DFT results

At the DD-RSH-CAM level, a lithium interstitial defect in rhombohedral perovskite lanthanum aluminium oxide (remark: this charge state isn't settled) shows a distance from the Li atom to its nearest neighbour, O (charge +1) of 1.86 Å and a distance from the Li atom to its nearest neighbour, O (charge 0) of 1.87 Å. At the DD-RSH-CAM level, lithium at the titanium position in rhombohedral barium metatitanate (remark: this charge state isn't settled) shows a distance from the Li atom to its nearest neighbour, O (charge +1) of 1.89 Å, a displacement of the Li atom from the lattice site (charge +1) of 0.70 Å, a distance from the Li atom to its nearest neighbour, O (charge 0) of 1.89 Å, a displacement of the Li atom from the lattice site (charge 0) of 0.61 Å, a distance from the Li atom to its nearest neighbour, O (charge -3) of 2.18 Å and a displacement of the Li atom from the lattice site (charge -3) of 0.15 Å. According to HSE06, Li on Hf's site in HfO2 (space group P42/nmc) has a distance from the Li atom to its nearest neighbour, O (charge -3) of 2.15 Å and a displacement of the Li atom from the lattice site (charge -3) of 0.01 Å.